crystal  case  theory  remark  result
In-Ga-Zn oxide (amorphous, 2:1:1 metal atomic ratio)  O atom (bonded to 1 In and 2 Ga; 2.69 Å from the defect) at an O vacancy holding two H (charge +2; as one H on metal and a hydroxyl; the missing O was bonded to 3 In; nearest metals In at 1.9 Å, In at 2.1 Å, In at 2.3 Å, In at 3.1 Å and Ga at 3.3 Å)  LAK on r²SCAN geometries  such values missed their lab check; a learned potential made the glass  C_Q (e²qQ/h) of ¹⁷O 3.18 MHz
a-InGaZnO4 model prepared by cooling at 270 K/ps  O atom (bonded to 3 Ga at 1.83 to 1.95 Å), melt-quench model no. 5, without defects  r2SCAN meta-GGA  such values missed their lab check; a learned potential made the glass  C_Q (e²qQ/h) of ¹⁷O 3.61 MHz; quadrupolar asymmetry parameter η_Q 0.89
non-crystalline Ga-Zn oxide of metal composition Ga:Zn = 1:1  O atom (bonded to 2 Ga and 1 Zn; 2.75 Å from the defect) at interstitial H (charge -1; as H on metal; nearest metals Ga at 1.6 Å, Ga at 2.2 Å, Ga at 3.0 Å, Zn at 3.1 Å and Zn at 3.3 Å)  r2SCAN meta-GGA  such values missed their lab check; a learned potential made the glass; usually not the lowest form at this charge  C_Q (e²qQ/h) of ¹⁷O 5.50 MHz; quadrupolar asymmetry parameter η_Q 0.37
amorphous In-Ga-Zn oxide (In:Ga:Zn = 1:2:1)  O atom (bonded to 1 In and 2 Ga; 3.45 Å from the defect) at interstitial H (charge +1; as a hydroxyl; nearest metals Zn at 2.5 Å, Zn at 2.5 Å, Zn at 2.5 Å, Ga at 3.2 Å and Ga at 3.2 Å)  LAK on r²SCAN geometries  such values missed their lab check; a learned potential made the glass  C_Q (e²qQ/h) of ¹⁷O 6.05 MHz